First-principles data

| formula | symmetry | theory | volume [Å³ per atom] |
|---|---|---|---|
| AlH6Lu | R-3m | GGA-PBEsol | 7.8 |